| crystal | symmetry | system | functional | result |
|---|---|---|---|---|
| HfTiTe₄ | Imma | point defect Sc_Hf, substituted fraction x = 1/4 | vdW-DF3-opt2 | average DOS within approximately ±0.4 eV of the Fermi level 0.395 states/eV per atom |
| alpha-titanium aluminum carbide 312 | - | point defect P_C, substituted fraction x = 1/16 | optB88-vdW | average DOS within approximately ±0.4 eV of the Fermi level 0.351 states/eV per atom |
| TiIrGa5 | P4/mmm | Si substituting for Ga (11-fold site), 5% Si | r²SCAN | average DOS within approximately ±0.4 eV of the Fermi level 0.422 states/eV per atom |
| La₈As₃PSe₄ | R-3m | neutral point defect Hᵢ, 32-atom supercell | LDA | average DOS within approximately ±0.4 eV of the Fermi level 0.413 states/eV per atom |
| NbW₂Mo₅ | I4/mmm | - | SCAN+rVV10 | average DOS within approximately ±0.4 eV of the Fermi level 0.460 states/eV per atom |
| MgPtPd₂ | P4/mmm | - | r2SCAN+rVV10+SOC | average DOS within approximately ±0.4 eV of the Fermi level 0.783 states/eV per atom |
| Pt₂PdGe | Fmmm | neutral point defect V_Pt (13-fold site), 32-atom supercell | optB88-vdW | average DOS within approximately ±0.4 eV of the Fermi level 0.397 states/eV per atom |
| tantalum diselenide | P-6m2 | - | HSEsol | average DOS within approximately ±0.4 eV of the Fermi level 0.553 states/eV per atom |
| VIrRh2 | P4/mmm | - | HSE06 | average DOS within approximately ±0.4 eV of the Fermi level 0.399 states/eV per atom |
| L12 NbRu₃ | - | - | rVV10 | average DOS within approximately ±0.4 eV of the Fermi level 1.124 states/eV per atom |
| Hf₃TaSiC | Aem2 | - | optB86b-vdW | average DOS within approximately ±0.4 eV of the Fermi level 0.429 states/eV per atom |
| Mn₂IrCo₂CuAl₂ | P-4m2 | - | PBEsol | average DOS within approximately ±0.4 eV of the Fermi level 0.576 states/eV per atom; near-E_F spin polarization 22.64 %; largest local magnetic moment (spin contribution) 3.019 μ_B |
| Ca₂ScPt₇P₃ | I-4m2 | - | r2SCAN+SOC | average DOS within approximately ±0.4 eV of the Fermi level 0.308 states/eV per atom |
| Ga₄PSb₃ | R3m | point defect Sn_Sb (site 2 of 3), substituted fraction x = 1/12 | r2SCAN+SOC | average DOS within approximately ±0.4 eV of the Fermi level 0.114 states/eV per atom |
| Y₃Zn | P4/mmm | point defect Ga_Zn, substituted fraction x = 1/8 | r²SCAN | average DOS within approximately ±0.4 eV of the Fermi level 1.193 states/eV per atom |
| Mo2Ir5Pt | Amm2 | neutral Mo vacancy (site 1 of 2), 32-atom cell | HSE06 | average DOS within approximately ±0.4 eV of the Fermi level 0.491 states/eV per atom |
| 6R-tantalum disulfide | R3m | point defect Ge_Ta (site 2 of 2), substituted fraction x = 1/8 | TM | average DOS within approximately ±0.4 eV of the Fermi level 0.414 states/eV per atom |
| LaRuNiGa₂ | P4/nmm | neutral point defect V_Ga (4-fold site), 30-atom supercell | optB88-vdW | average DOS within approximately ±0.4 eV of the Fermi level 0.663 states/eV per atom |
| La2Pt3InGe4 | P-4m2 | neutral Ge-on-Pt antisite (5-fold site), 30-atom cell | r2SCAN+SOC | average DOS within approximately ±0.4 eV of the Fermi level 0.282 states/eV per atom |
| Zr₂NiAu₃Al₂ | P3m1 | point defect Ti_Zr (next to 6 Al, 7 Au and 1 Ni), 12.5% Ti doping | HSE03 | average DOS within approximately ±0.4 eV of the Fermi level 0.399 states/eV per atom |
| Sr2TaNbO6 | P4/mmm | neutral Ta interstitial, 30-atom cell | r2SCAN+rVV10 | average DOS within approximately ±0.4 eV of the Fermi level 0.267 states/eV per atom |
| Sc₃Zn₂Ga | P-3m1 | point defect Ti_Sc (8-fold site), substituted fraction x = 1/18 | r²SCAN | average DOS within approximately ±0.4 eV of the Fermi level 0.637 states/eV per atom |
| Zr₄IrGa | I422 | neutral point defect V_Ir, 24-atom supercell | r2SCAN+SOC | average DOS within approximately ±0.4 eV of the Fermi level 0.999 states/eV per atom |
| Hf₄C₃S | R-3m | neutral point defect Hᵢ, 32-atom supercell | PBEsol | average DOS within approximately ±0.4 eV of the Fermi level 0.248 states/eV per atom |